Computed values

With DFT (PBEsol), we obtain for La6Ga2NO in Fm-3m a VRH shear modulus G of 41.77 GPa, a VRH-averaged elastic modulus E of 105.5 GPa, a C11 of 148.2 GPa, a C12 of 37.23 GPa, a C44 of 34.50 GPa and a ν_H of 0.263. Calculations on Ag2SiS3 in Cmc21 with PET-OMat-S (machine-learned potential) yield a VRH shear modulus G of 15.55 GPa, a VRH-averaged elastic modulus E of 42.46 GPa, a ν_H of 0.365, a speed of sound (longitudinal, polycrystalline) of 4.123 km/s, a transverse sound velocity v_t of the polycrystalline aggregate of 1.899 km/s and a Debye temperature (elastic) of 227.9 K. Calculations on CuSbSe in Pmn21 with PET-OMat-S (machine-learned potential) yield a VRH shear modulus G of 20.63 GPa, a VRH-averaged elastic modulus E of 55.98 GPa, a ν_H of 0.357, a speed of sound (longitudinal, polycrystalline) of 3.703 km/s, a transverse sound velocity v_t of the polycrystalline aggregate of 1.746 km/s and a Debye temperature (elastic) of 210.0 K. Calculations on H2InI5 in P1 with MACE-MPA-0+D3(BJ) (machine-learned potential) yield a VRH shear modulus G of 4.65 GPa, a VRH-averaged elastic modulus E of 10.97 GPa and a ν_H of 0.179. Calculations on ScNbC2 in R-3m with PET-OMat-S (machine-learned potential) yield a VRH shear modulus G of 161.0 GPa, a VRH-averaged elastic modulus E of 388.4 GPa, a C11 of 440.4 GPa, a C12 of 107.7 GPa, a C13 of 121.2 GPa and a C33 of 405.0 GPa. Calculations on CuIn3P2S2 in P-4m2 with PET-OMat-S (machine-learned potential) yield a VRH shear modulus G of 28.11 GPa, a VRH-averaged elastic modulus E of 73.08 GPa, a C11 of 109.6 GPa, a C12 of 27.93 GPa, a C13 of 48.68 GPa and a C33 of 78.94 GPa. With PET-MAD-S 1.6 (machine-learned potential), we obtain for BaCuYSe3 in P21/m a VRH shear modulus G of 26.15 GPa, a VRH-averaged elastic modulus E of 65.92 GPa, a ν_H of 0.260, a speed of sound (longitudinal, polycrystalline) of 3.879 km/s, a transverse sound velocity v_t of the polycrystalline aggregate of 2.208 km/s and a Debye temperature (elastic) of 243.1 K. With PET-OMAD-S (machine-learned potential), we obtain for MgZrO3 in R3c a VRH shear modulus G of 81.80 GPa, a VRH-averaged elastic modulus E of 208.4 GPa, a C11 of 280.8 GPa, a C12 of 122.6 GPa, a C13 of 92.49 GPa and a C33 of 223.0 GPa.